Relaxed structures from a DFT study of interstitial Si at the C core of the Lomer edge dislocation in SiC (F-43m)

They can include metastable forms and reference structures, such as a clean host or a free molecule. Learned potentials proposed many of the starting structures, and made any amorphous part.

The defect in the dipole's cell (C280Si281), relaxed in r2SCAN:
561
Lattice="15.3561 -15.482 -1.5404 15.3562 15.482 1.5401 0 0 12.3218" pbc="T T T"
Si 15.361 -13.798 0.003
C 16.999 -12.711 0
C 13.964 -12.623 0.004
Si 15.753 -9.392 0.001
Si 18.829 -9.44 -0.004
Si 12.738 -9.323 0.006
Si 9.728 -9.217 0.011
C 20.423 -8.354 -0.009
C 14.273 -8.269 0.002
C 17.31 -8.305 -0.002
C 8.186 -8.208 0.008
C 11.267 -8.217 0.007
Si 6.649 -5.169 0.006
Si 9.72 -5.169 0.007
Si 12.721 -5.079 0.004
Si 15.706 -4.997 -0.001
Si 18.778 -4.968 -0.01
Si 21.903 -4.936 -0.035
Si 25.092 -4.871 0.001
C 8.185 -4.182 0.005
C 5.183 -4.064 0.004
C 11.186 -4.064 0.005
C 14.143 -3.91 0.002
C 17.177 -3.866 -0.001
C 20.274 -3.815 -0.01
C 23.441 -3.773 -0.034
C 26.756 -3.773 -0.007
Si 7.042 -1.042 0.003
Si 9.335 -1.041 0.003
Si 4.201 -0.674 0.001
Si 12.18 -0.675 0.001
Si 1.176 -0.573 0
Si 15.216 -0.58 0
Si 18.291 -0.517 -0.001
Si 28.848 -0.494 -0.004
Si 21.404 -0.4 -0.005
C 24.333 0.927 0.162
Si 24.132 -0.79 1.182
C 15.119 -14.882 1.542
Si 17.142 -11.621 1.542
Si 14.101 -11.546 1.55
C 18.769 -10.555 1.539
C 15.68 -10.479 1.544
C 12.686 -10.374 1.548
Si 8.184 -7.194 1.549
Si 11.266 -7.196 1.548
Si 14.277 -7.202 1.544
Si 17.311 -7.197 1.539
Si 20.414 -7.211 1.535
Si 23.53 -7.198 1.531
C 6.641 -6.186 1.547
C 9.728 -6.186 1.547
C 12.767 -6.126 1.545
C 15.771 -6.088 1.541
C 18.841 -6.083 1.537
C 21.954 -6.049 1.53
Si 8.187 -3.179 1.546
Si 5.262 -3.021 1.545
Si 11.111 -3.021 1.545
Si 14.004 -2.824 1.542
Si 17.012 -2.764 1.54
Si 20.049 -2.695 1.535
Si 23.037 -2.651 1.465
Si 26.981 -2.62 1.515
C 6.777 -2.05 1.544
C 9.597 -2.051 1.544
C 3.954 -1.755 1.542
C 12.421 -1.757 1.542
C 15.411 -1.667 1.541
C 18.436 -1.611 1.54
C 28.657 -1.583 1.54
C 21.442 -1.514 1.534
C 25.884 -1.166 1.473
Si 6.252 1.442 1.54
Si 10.131 1.441 1.54
Si 3.077 1.608 1.54
Si 13.31 1.604 1.54
Si 16.393 1.667 1.542
Si 19.41 1.759 1.547
C 8.189 2.415 1.538
C 4.797 2.663 1.539
C 11.584 2.662 1.538
C 14.746 2.763 1.54
C 17.798 2.83 1.543
Si 6.621 5.953 1.534
Si 9.749 5.957 1.534
Si 12.896 6.048 1.537
Si 15.978 6.086 1.54
Si 18.991 6.154 1.545
Si 22.001 6.262 1.55
C 8.182 7.12 1.531
C 11.294 7.141 1.534
C 14.415 7.181 1.538
C 17.455 7.212 1.542
C 20.462 7.263 1.546
Si 19.002 10.404 1.543
Si 12.914 10.538 1.534
Si 16.009 10.491 1.539
C 14.535 11.627 1.54
C 17.579 11.574 1.542
Si 27.726 1.809 1.554
Si 22.246 2.077 1.572
Si 24.848 2.106 1.614
C 20.694 3.034 1.552
C 26.407 3.045 1.551
C 23.541 3.312 1.56
Si 25.099 -4.846 3.039
C 26.758 -3.759 3.049
C 23.462 -3.688 3.044
Si 15.347 -13.802 3.085
C 16.992 -12.714 3.082
C 13.956 -12.623 3.095
Si 15.753 -9.391 3.085
Si 18.829 -9.439 3.08
Si 12.739 -9.321 3.091
Si 9.727 -9.217 3.095
C 20.424 -8.353 3.078
C 14.274 -8.267 3.086
C 17.311 -8.303 3.082
C 8.185 -8.207 3.091
C 11.266 -8.216 3.09
Si 6.65 -5.17 3.088
Si 9.72 -5.17 3.088
Si 12.721 -5.08 3.086
Si 15.707 -4.997 3.084
Si 18.78 -4.965 3.083
Si 21.911 -4.902 3.074
C 8.185 -4.183 3.086
C 5.183 -4.064 3.085
C 11.186 -4.065 3.086
C 14.143 -3.91 3.083
C 17.178 -3.866 3.081
C 20.274 -3.807 3.077
Si 7.042 -1.041 3.084
Si 9.335 -1.041 3.084
Si 4.198 -0.674 3.082
Si 12.182 -0.675 3.082
Si 1.165 -0.572 3.081
Si 15.222 -0.58 3.082
Si 18.31 -0.514 3.081
Si 28.81 -0.489 3.084
Si 21.489 -0.384 3.077
Si 25.741 -0.262 3.111
C 5.912 0.382 3.081
C 10.468 0.381 3.081
C 2.827 0.525 3.081
C 13.558 0.52 3.081
C 16.636 0.581 3.082
C 19.726 0.676 3.084
C 27.444 0.753 3.116
C 22.734 1.042 3.09
C 24.417 1.089 3.129
Si 8.189 3.587 3.078
Si 4.918 3.769 3.079
Si 11.46 3.769 3.078
Si 14.596 3.856 3.08
Si 17.645 3.917 3.085
Si 20.602 4.09 3.092
Si 26.491 4.101 3.099
Si 23.543 4.284 3.103
C 6.6 4.792 3.076
C 9.775 4.794 3.076
C 12.963 4.929 3.078
C 16.059 4.994 3.081
C 19.05 5.1 3.086
C 22.01 5.258 3.092
C 25.076 5.259 3.092
Si 11.291 8.293 3.073
Si 14.405 8.294 3.077
Si 17.446 8.281 3.083
Si 20.46 8.285 3.087
C 12.866 9.414 3.074
C 15.949 9.398 3.08
C 18.958 9.356 3.085
C 9.732 9.456 3.069
Si 14.711 12.733 3.08
Si 17.724 12.66 3.082
C 16.323 13.824 3.079
C 15.086 -14.896 4.619
Si 17.137 -11.623 4.623
Si 14.096 -11.547 4.629
C 18.767 -10.556 4.62
C 15.678 -10.478 4.626
C 12.684 -10.372 4.633
Si 8.184 -7.195 4.633
Si 11.265 -7.196 4.631
Si 14.279 -7.2 4.627
Si 17.316 -7.195 4.623
Si 20.423 -7.204 4.618
Si 23.538 -7.19 4.607
C 6.641 -6.186 4.63
C 9.729 -6.186 4.63
C 12.768 -6.126 4.628
C 15.775 -6.087 4.624
C 18.849 -6.081 4.622
C 21.967 -6.036 4.615
Si 8.187 -3.178 4.626
Si 5.255 -3.02 4.625
Si 11.118 -3.02 4.625
Si 14.027 -2.823 4.623
Si 17.074 -2.761 4.619
Si 20.226 -2.671 4.612
Si 26.852 -2.651 4.598
Si 23.525 -2.501 4.563
C 6.773 -2.05 4.624
C 9.601 -2.05 4.625
C 3.94 -1.757 4.622
C 12.435 -1.758 4.622
C 15.447 -1.669 4.621
C 18.536 -1.611 4.617
C 28.555 -1.596 4.612
C 21.744 -1.481 4.61
C 25.356 -1.453 4.574
Si 6.247 1.441 4.621
Si 10.133 1.44 4.621
Si 3.069 1.606 4.622
Si 13.314 1.603 4.621
Si 16.4 1.666 4.623
Si 19.421 1.756 4.624
Si 27.709 1.803 4.645
Si 22.258 2.069 4.634
C 8.189 2.415 4.619
C 4.794 2.662 4.62
C 11.586 2.662 4.619
C 14.75 2.762 4.621
C 17.803 2.83 4.624
C 20.701 3.033 4.628
C 26.406 3.057 4.643
C 23.543 3.316 4.641
Si 6.621 5.954 4.616
Si 9.749 5.958 4.615
Si 12.896 6.049 4.617
Si 15.978 6.086 4.621
Si 18.991 6.155 4.627
Si 22 6.263 4.635
C 8.182 7.121 4.613
C 11.294 7.142 4.613
C 14.415 7.182 4.618
C 17.455 7.213 4.624
C 20.461 7.264 4.63
Si 19.003 10.403 4.626
Si 12.914 10.546 4.609
Si 16.009 10.491 4.621
C 14.536 11.627 4.617
C 17.58 11.573 4.622
Si 24.851 2.1 4.669
Si 21.962 -4.868 6.146
Si 25.118 -4.859 6.14
C 26.757 -3.779 6.142
C 23.543 -3.669 6.128
Si 25.555 -0.366 6.142
Si 11.29 8.3 6.147
C 9.733 9.477 6.136
Si 15.332 -13.811 6.159
C 16.982 -12.718 6.16
C 13.934 -12.641 6.16
Si 15.755 -9.388 6.162
Si 18.832 -9.438 6.159
Si 12.736 -9.322 6.172
Si 9.724 -9.221 6.179
C 14.274 -8.268 6.168
C 17.314 -8.301 6.161
C 20.43 -8.349 6.157
C 8.185 -8.209 6.176
C 11.264 -8.218 6.174
Si 6.649 -5.167 6.168
Si 9.722 -5.167 6.168
Si 12.728 -5.076 6.166
Si 15.722 -4.991 6.162
Si 18.81 -4.949 6.158
C 8.186 -4.181 6.166
C 5.181 -4.063 6.165
C 11.191 -4.063 6.166
C 14.154 -3.909 6.163
C 17.203 -3.861 6.16
C 20.326 -3.79 6.154
Si 7.039 -1.041 6.164
Si 9.336 -1.04 6.164
Si 4.187 -0.675 6.162
Si 12.19 -0.676 6.162
Si 1.14 -0.577 6.16
Si 15.237 -0.582 6.161
Si 18.34 -0.518 6.16
Si 28.752 -0.507 6.157
Si 21.539 -0.374 6.157
C 5.906 0.38 6.161
C 10.471 0.38 6.161
C 2.812 0.521 6.161
C 13.566 0.518 6.161
C 16.651 0.577 6.161
C 19.749 0.669 6.162
C 27.352 0.689 6.16
C 22.729 1.054 6.17
C 24.369 1.06 6.184
Si 8.189 3.587 6.158
Si 4.916 3.768 6.16
Si 11.461 3.769 6.159
Si 14.598 3.855 6.16
Si 17.648 3.916 6.164
Si 20.606 4.086 6.17
Si 26.487 4.104 6.18
Si 23.542 4.277 6.185
C 6.6 4.792 6.157
C 9.776 4.794 6.156
C 12.964 4.929 6.158
C 16.061 4.994 6.161
C 19.053 5.098 6.167
C 22.012 5.255 6.177
C 25.073 5.26 6.178
Si 14.405 8.295 6.156
Si 17.446 8.281 6.164
Si 20.461 8.284 6.172
C 12.866 9.419 6.15
C 15.949 9.398 6.161
C 18.958 9.355 6.167
Si 14.653 12.73 6.156
Si 17.702 12.661 6.162
C 16.285 13.819 6.159
C 15.09 -14.895 7.701
Si 17.138 -11.623 7.697
Si 14.099 -11.546 7.692
C 18.767 -10.558 7.696
C 15.678 -10.479 7.697
C 12.677 -10.383 7.711
Si 8.185 -7.191 7.712
Si 11.268 -7.192 7.71
Si 14.283 -7.198 7.705
Si 17.323 -7.191 7.699
Si 20.433 -7.196 7.693
Si 23.543 -7.191 7.69
C 6.641 -6.183 7.709
C 9.73 -6.183 7.709
C 12.771 -6.123 7.707
C 15.781 -6.084 7.702
C 18.86 -6.074 7.696
C 21.985 -6.024 7.688
Si 8.187 -3.177 7.706
Si 5.253 -3.019 7.705
Si 11.12 -3.019 7.705
Si 14.032 -2.823 7.703
Si 17.084 -2.76 7.701
Si 20.243 -2.67 7.696
Si 26.845 -2.665 7.687
Si 23.541 -2.534 7.689
C 6.772 -2.05 7.705
C 9.601 -2.05 7.705
C 3.936 -1.757 7.703
C 12.438 -1.758 7.703
C 15.453 -1.67 7.702
C 18.546 -1.613 7.7
C 28.542 -1.605 7.696
C 21.761 -1.486 7.695
C 25.328 -1.483 7.675
Si 6.244 1.439 7.7
Si 10.135 1.44 7.7
Si 3.062 1.603 7.7
Si 13.317 1.602 7.7
Si 16.405 1.663 7.701
Si 19.427 1.751 7.702
Si 27.672 1.767 7.696
Si 22.254 2.065 7.711
Si 24.842 2.072 7.721
C 8.19 2.415 7.698
C 4.79 2.66 7.699
C 11.588 2.661 7.699
C 14.753 2.761 7.7
C 17.807 2.827 7.702
C 20.701 3.032 7.71
C 26.392 3.042 7.715
C 23.546 3.301 7.725
Si 6.625 5.956 7.695
Si 9.751 5.96 7.694
Si 12.897 6.05 7.696
Si 15.979 6.086 7.7
Si 18.993 6.152 7.708
Si 22.005 6.255 7.721
C 8.187 7.126 7.691
C 11.295 7.145 7.691
C 14.416 7.182 7.697
C 17.457 7.211 7.705
C 20.465 7.259 7.714
Si 19 10.406 7.705
Si 12.915 10.542 7.691
Si 16.005 10.494 7.7
C 14.526 11.627 7.697
C 17.574 11.575 7.702
Si 15.356 -13.801 9.234
C 16.995 -12.714 9.238
C 13.966 -12.618 9.226
Si 15.753 -9.392 9.239
Si 18.83 -9.441 9.234
Si 12.737 -9.323 9.247
C 20.426 -8.356 9.228
C 14.274 -8.269 9.244
C 17.312 -8.305 9.236
C 11.266 -8.217 9.249
Si 6.649 -5.167 9.248
Si 9.722 -5.166 9.248
Si 12.728 -5.076 9.246
Si 15.721 -4.992 9.242
Si 18.808 -4.953 9.237
Si 21.96 -4.874 9.233
Si 25.117 -4.865 9.235
C 8.186 -4.18 9.247
C 5.181 -4.062 9.246
C 11.191 -4.063 9.246
C 14.154 -3.909 9.243
C 17.201 -3.862 9.24
C 20.323 -3.796 9.235
C 26.762 -3.792 9.226
C 23.543 -3.671 9.246
Si 7.04 -1.041 9.244
Si 9.336 -1.04 9.245
Si 4.188 -0.675 9.242
Si 12.189 -0.676 9.242
Si 1.144 -0.577 9.24
Si 15.235 -0.582 9.241
Si 18.336 -0.52 9.241
Si 28.759 -0.508 9.236
Si 21.528 -0.385 9.238
Si 25.574 -0.382 9.209
C 5.907 0.38 9.242
C 10.471 0.38 9.242
C 2.814 0.521 9.241
C 13.565 0.518 9.241
C 16.649 0.577 9.242
C 19.745 0.669 9.243
C 27.362 0.692 9.233
Si 8.19 3.587 9.237
Si 4.917 3.768 9.237
Si 11.461 3.77 9.238
Si 14.598 3.856 9.239
Si 17.648 3.915 9.242
C 6.601 4.791 9.235
C 9.777 4.794 9.235
C 12.964 4.93 9.237
C 16.061 4.994 9.241
C 19.055 5.095 9.249
Si 11.293 8.294 9.232
Si 14.406 8.293 9.237
Si 17.446 8.282 9.244
Si 20.46 8.287 9.25
C 12.869 9.413 9.231
C 15.948 9.399 9.24
C 18.957 9.358 9.246
C 9.741 9.465 9.227
Si 14.646 12.727 9.238
Si 17.698 12.661 9.242
C 16.278 13.817 9.241
Si 9.727 -9.217 9.255
C 8.186 -8.206 9.252
C 22.725 1.038 9.252
C 24.366 1.031 9.262
Si 20.607 4.08 9.252
Si 26.478 4.088 9.254
Si 23.55 4.248 9.274
C 22.022 5.238 9.266
C 25.069 5.247 9.263
Si 27.736 1.813 10.739
C 15.134 -14.88 10.78
Si 17.142 -11.622 10.779
Si 14.101 -11.547 10.779
C 18.769 -10.555 10.777
C 15.68 -10.48 10.78
C 12.682 -10.38 10.786
Si 8.185 -7.192 10.79
Si 11.267 -7.194 10.788
Si 14.279 -7.201 10.783
Si 17.313 -7.197 10.776
Si 20.416 -7.214 10.764
Si 23.534 -7.198 10.77
C 6.641 -6.184 10.788
C 9.73 -6.184 10.788
C 12.769 -6.125 10.786
C 15.774 -6.088 10.78
C 18.845 -6.086 10.771
C 21.954 -6.059 10.752
Si 8.187 -3.177 10.787
Si 5.256 -3.02 10.786
Si 11.118 -3.02 10.786
Si 14.025 -2.823 10.783
Si 17.07 -2.763 10.782
Si 20.216 -2.682 10.777
Si 26.877 -2.672 10.762
Si 23.52 -2.507 10.832
C 6.774 -2.05 10.785
C 9.601 -2.05 10.785
C 3.942 -1.756 10.784
C 12.434 -1.758 10.784
C 15.444 -1.669 10.782
C 18.529 -1.613 10.783
C 28.568 -1.595 10.784
C 21.721 -1.485 10.781
C 25.411 -1.463 10.754
Si 6.249 1.441 10.78
Si 10.132 1.441 10.78
Si 3.073 1.607 10.779
Si 13.312 1.603 10.78
Si 16.396 1.666 10.78
Si 19.411 1.755 10.78
Si 22.244 2.041 10.791
Si 24.854 2.019 10.794
C 8.19 2.415 10.778
C 4.795 2.662 10.779
C 11.586 2.662 10.779
C 14.748 2.763 10.78
C 17.8 2.829 10.782
C 20.701 3.023 10.794
C 26.391 3.021 10.802
C 23.561 3.251 10.835
Si 6.623 5.953 10.773
Si 9.751 5.958 10.774
Si 12.897 6.049 10.777
Si 15.979 6.086 10.781
Si 18.993 6.153 10.787
Si 22.003 6.261 10.794
C 8.186 7.121 10.77
C 11.296 7.142 10.774
C 14.416 7.181 10.778
C 17.456 7.211 10.784
C 20.463 7.262 10.789
Si 19 10.406 10.785
Si 12.918 10.534 10.772
Si 16.006 10.493 10.781
C 14.527 11.626 10.779
C 17.575 11.575 10.783
Si 25.957 -0.306 12.176
C 5.914 0.382 12.322
C 10.467 0.381 12.322
C 2.832 0.526 12.321
C 13.555 0.521 12.321
C 16.628 0.582 12.321
C 19.7 0.676 12.322
C 27.504 0.783 12.273
Si 8.19 3.587 12.318
Si 4.919 3.769 12.318
Si 11.46 3.77 12.319
Si 14.596 3.856 12.32
Si 17.646 3.916 12.323
Si 20.606 4.085 12.33
Si 26.486 4.094 12.332
Si 23.547 4.271 12.344
C 6.6 4.792 12.316
C 9.776 4.794 12.316
C 12.963 4.929 12.318
C 16.06 4.994 12.322
C 19.053 5.096 12.327
C 22.016 5.25 12.331
C 25.074 5.254 12.332
Si 11.291 8.294 12.315
Si 14.406 8.293 12.319
Si 17.446 8.281 12.323
Si 20.46 8.286 12.328
C 12.868 9.414 12.316
C 15.949 9.398 12.32
C 18.957 9.357 12.325
C 9.735 9.462 12.314
Si 14.662 12.727 12.321
Si 17.705 12.66 12.323
C 16.29 13.819 12.323
C 22.653 1.02 12.364
